We ran PBEsol on polar orthorhombic (Pca21) Hf0.5Zr0.5O2 with Ti on 12.5% of the cation sites ((001) film at -2% biaxial strain, one quasi-random Hf14Zr14Ti4O64 cell, uniform polarization reversal with the polar and spacer layers swapping roles) (remark: the same calculation in r2SCAN+rVV10 missed its lab check; real films switch at far lower fields) and found that its theoretical intrinsic coercivity from the steepest slope of the polarization-reversal path, forward is 15.9 MV/cm and its intrinsic coercive field from the maximum slope of the switching path, backward is 15.2 MV/cm.
When Y-substituted wurtzite AlN (33.3% cation-site substitution) ((0001) film, -1% biaxial strain, Al32Y16N48 SQS cell, homogeneous polarization switching via the h-BN-like structure) is calculated with LDA (remark: the same calculation in r2SCAN+rVV10 missed its lab check; real films switch at far lower fields), the theoretical intrinsic coercivity from the steepest slope of the polarization-reversal path, forward is 32.3 MV/cm and the intrinsic coercive field from the maximum slope of the switching path, backward is 32.7 MV/cm.
When Be-substituted polar orthorhombic HfO2 with Be on 3.12% of cation sites and 1.56% of the O sites vacant to compensate it (Hf31BeO63 SQS (one configuration), (111) film strained biaxially by 0%, collective polarization reversal with role reversal of polar and spacer layers) is calculated with r2SCAN (remark: the same calculation in r2SCAN+rVV10 missed its lab check; another path to the same state is lower; real films switch at far lower fields), the theoretical intrinsic coercivity from the steepest slope of the polarization-reversal path, forward is 14.0 MV/cm and the intrinsic coercive field from the maximum slope of the switching path, backward is 14.1 MV/cm.
When Be-substituted polar orthorhombic Hf0.5Zr0.5O2 with Be on 3.12% of cation sites and 1.56% of the O sites vacant to compensate it (Zr16Hf15BeO63 SQS (one configuration), (111) film strained biaxially by -2%, collective polarization reversal with role reversal of polar and spacer layers) is calculated with LDA (remark: the same calculation in r2SCAN+rVV10 missed its lab check; real films switch at far lower fields), the theoretical intrinsic coercivity from the steepest slope of the polarization-reversal path, forward is 10.2 MV/cm and the intrinsic coercive field from the maximum slope of the switching path, backward is 6.6 MV/cm.
When wurtzite ZnO with Li on 4.17% of the cation sites and compensating vacancies on 2.08% of the O sites (stress-free, one quasi-random Zn46Li2O47 cell, uniform polarization reversal through the layered hexagonal structure) is calculated with PBEsol (remark: the same calculation in r2SCAN+rVV10 missed its lab check; real films switch at far lower fields), the theoretical intrinsic coercivity from the steepest slope of the polarization-reversal path, forward is 18.7 MV/cm and the intrinsic coercive field from the maximum slope of the switching path, backward is 17.9 MV/cm.
When wurtzite AlN co-doped with Ca (16.7% of cation sites) and Sn (16.7% of cation sites) (stress-free, single Al32Ca8Sn8N48 special quasirandom structure, collective polarization reversal through the hexagonal-BN-like intermediate) is calculated with LDA (remark: the same calculation in r2SCAN+rVV10 missed its lab check; real films switch at far lower fields), the theoretical intrinsic coercivity from the steepest slope of the polarization-reversal path, forward is 25.9 MV/cm and the intrinsic coercive field from the maximum slope of the switching path, backward is 23.7 MV/cm.
We ran r2SCAN on polar orthorhombic (Pca21) ZrO2 with Ti on 12.5% of the cation sites (Zr28Ti4O64 SQS (one configuration), (001) film strained biaxially by -2%, collective polarization reversal with role reversal of polar and spacer layers) (remark: the same calculation in r2SCAN+rVV10 missed its lab check; real films switch at far lower fields) and found that its theoretical intrinsic coercivity from the steepest slope of the polarization-reversal path, forward is 10.0 MV/cm and its intrinsic coercive field from the maximum slope of the switching path, backward is 9.5 MV/cm.
We ran r2SCAN on wurtzite ZnO with Al on 12.5% of the cation sites and compensating vacancies on 6.25% of the cation sites (stress-free, one quasi-random Zn39Al6O48 cell, uniform polarization reversal through the layered hexagonal structure) (remark: the same calculation in r2SCAN+rVV10 missed its lab check; real films switch at far lower fields) and found that its theoretical intrinsic coercivity from the steepest slope of the polarization-reversal path, forward is 16.2 MV/cm and its intrinsic coercive field from the maximum slope of the switching path, backward is 14.5 MV/cm.